{"formula": "amorphous Ga-Zn-O with Ga:Zn = 1:1", "case": "O atom (of a hydroxyl; neighbours Zn at 2.04 Å (which has 4 O), Zn at 2.08 Å (4 O), Zn at 2.15 Å (4 O); H at 0.983 Å; 0.98 Å from the defect) at interstitial H (charge +1; as a hydroxyl; nearest metals Zn at 2.4 Å, Zn at 2.5 Å, Zn at 2.5 Å, Ga at 3.0 Å and Zn at 3.0 Å)", "xc": "r²SCAN with a full core hole", "remark": "such values missed their lab check; a learned potential made the glass", "shift of the onset of the O K-edge absorption (relative to the same atom without the defect) [eV]": 2.11, "shift of the centroid of the O K-edge absorption (relative to the same atom without the defect) [eV]": 0.55}
{"formula": "bixbyite diindium trioxide", "case": "Hg_In center, on In bonded to 6 O at 2.19 Å on average, magnetization 1 μB per cell at charge 0 and 0 μB per cell at charge -1", "xc": "DD-r²SCAN", "remark": "such values missed their lab check", "vertical emission energy if radiative (electron capture at charge 0) [eV]": 0.62, "vertical photoionization energy (electron release from charge -1) [eV]": 2.37}
{"formula": "dissociation of SiH4* into SiH3* and H* on the Si-terminated Mo3Si(110) surface precovered with 8.9 Si atoms/nm²", "case": "slab area 1.35 × 10⁻¹⁴ cm² per cell", "xc": "harmonic transition-state theory on r²SCAN+rVV10//rev-vdW-DF2", "remark": "the same calculation in rev-vdW-DF2 missed its lab check on clean surfaces' barriers", "log10 of the forward rate constant in s⁻¹ (200 °C)": 7.3, "log10 of the forward rate constant in s⁻¹ (300 °C)": 8.0, "log10 of the forward rate constant in s⁻¹ (400 °C)": 8.4, "log10 of the backward rate constant in s⁻¹ (300 °C, per site at unit coverages)": -0.9, "log10 of the reaction probability per collision from the gas (300 °C)": -3.5}
{"formula": "the reaction SiH3Cl* → SiH2Cl* + H* on Si-terminated TaSi2(10-12) precovered with 3.9 N(CH3)2 per nm²", "case": "1.53 nm² cell", "xc": "r²SCAN+rVV10//rev-vdW-DF2", "remark": "the same calculation in rev-vdW-DF2 missed its lab check on clean surfaces' barriers; the saddle has no imaginary mode on a rigid slab; the layer rearranges into a higher form than its reference, and a lower one may exist; any barrier to entering the layer is left out", "energy of the transition state relative to the gas-phase reactant [eV]": -0.14}
{"formula": "CuAl2 (copper dialuminide)", "sg": "I4/mcm, #140", "case": "free-standing 1.12 nm thick (101) film, slab of 18 atomic layers cleaved to leave Al 0.34 Å above the underlying Cu plane on each face, upper face carrying an ordered array of 4.3 H adatoms per nm²", "xc": "PBEsol on rescaled r²SCAN geometries", "density of states at the Fermi level (per atom of the conductor) [states/(eV atom)]": 0.348}
{"formula": "monoclinic hafnium(IV) oxide", "sg": "P2_1/c, #14", "case": "H_i–In_Hf pair, charge -1, spin 1/2, about C1 symmetry, nucleus: In with 7 O at 2.09 to 2.37 Å, part of the defect, 4.22 Å from the atom with the most spin", "xc": "HSE06", "remark": "this charge is never the stable one; the isotropic part lacks core polarization", "isotropic ¹¹⁵In hyperfine coupling a [MHz]": 5.44, "axial ¹¹⁵In hyperfine coupling b (A∥ = a + 2b) [MHz]": 0.18}
{"formula": "gaseous InMe3(PMe3)", "case": "name: trimethyl(trimethylphosphine)indium", "xc": "binary-encounter-Bethe (BEB) theory on G0W0 levels//ωB97X-D3(BJ)", "remark": "not checked against measurements", "total electron-impact ionization cross section at 70 eV [Å²]": 28.8, "total electron-impact ionization cross section at 100 eV [Å²]": 27.6, "total electron-impact ionization cross section at 200 eV [Å²]": 21.6, "total electron-impact ionization cross section at 500 eV [Å²]": 12.6, "total electron-impact ionization cross section at 1000 eV [Å²]": 7.65}
{"formula": "2 H added to a regular Ge-Ge bond near the interface of GeO2 on the (001) face of Ge (model 2)", "case": "d_int = 0.0 Å (in Ge, from interface #1)", "xc": "HSE06", "remark": "one site in one model; the defect moves or rebonds away from this site; not checked against measurements", "binding energy (positive if bound) relative to 2 free H atoms (charge 0 before and after) [eV]": 4.75, "binding energy (positive if bound) relative to 2 free H atoms (Fermi level at the VBM of Ge) [eV]": 4.75, "binding energy (positive if bound) relative to 2 free H atoms (Fermi level at mid-gap of Ge) [eV]": 4.75, "binding energy (positive if bound) relative to 2 free H atoms (Fermi level at the CBM of Ge) [eV]": 4.75}
{"formula": "NH2/NH-terminated β-Si3N4(0001) (6.0 NH2 nm⁻², 6.0 NH nm⁻²)", "case": "band of the twist of NH2 bonded to Hf and Si (mixed with the rock of NH2 bonded to Hf and Si; the lower in wavenumber of 2 such; one mode per cell) at the reacting site before the step N-HfCl(NH2)2* + NH3 → N-Hf(NH2)3* + HCl (earlier: HfCl4 binds at N-H and loses Cl as HCl, then NH3 replaces the grafted group's Cl with NH2, releasing HCl (twice)), computational cell 1.5 nm² in area", "xc": "r²SCAN+rVV10", "remark": "such values missed their lab check in r2SCAN+rVV10", "harmonic wavenumber [cm-1]": 940, "harmonic wavenumber with D in place of H [cm-1]": 745}
{"formula": "amorphous SiO2 at a free-OH density of 1.4 nm⁻²", "case": "ligand transfer O* + SOBr2 → O-SOBr* + Br*, which hands Br to a top Si atom (originally bonded to 4 O), periodic surface cell, 1.45 nm² in area", "xc": "RPBE//r²SCAN+rVV10", "remark": "not checked against measurements; a lower path may exist; one patch of a glass that a learned potential made; the barrier may be largely the molecule's release from another site; the site is in a strained three-membered ring; the surface is metastable, as it has a lower form", "activation barrier (from the adsorbed state) [eV]": 1.79, "transition-state energy (relative to the separated reactants) [eV]": 2.05, "reverse barrier [eV]": 1.77, "overall barrier (largest rise from any state to a later one) [eV]": 2.05}
{"formula": "reaction Rh(Me-amd)(CO)2* → Rh(CO)2* + Me-amd* on Rh(111) precovered with 23.5 B per nm²", "case": "1.57 nm² cell, Me-amd: N,N'-dimethylacetamidinate", "xc": "rev-vdW-DF2", "remark": "this method missed its lab check on clean surfaces' barriers; the surface itself rearranges; an adsorbed state may be short-lived; the layer has a lower arrangement that the search missed; the search may have missed a lower arrangement of the layer; DFT didn't follow the whole path", "activation barrier from the adsorbed reactant [eV]": 0.56}
{"formula": "bare Mo(110)", "case": "one impact of a neutral 35 eV Ar atom, incident along the normal, aimed at a point 0.1 Å from the middle of the widest gap between the top atoms, on a line that passes 1.56 Å from Mo at the top and 1.72 Å from Mo at the top, slab at 0 K, depths below the host's highest atom, negative above it", "xc": "r²SCAN molecular dynamics", "remark": "one trajectory, not a mean", "kinetic energy of the projectile (at 1 fs) [eV]": 35.03, "kinetic energy of the projectile (at 6 fs) [eV]": 34.98, "kinetic energy of the projectile (at 11 fs) [eV]": 34.59, "kinetic energy of the projectile (at 16.1 fs) [eV]": 33.40, "kinetic energy of the projectile (at 21.3 fs) [eV]": 29.50, "kinetic energy of the projectile (at 27.1 fs) [eV]": 19.20}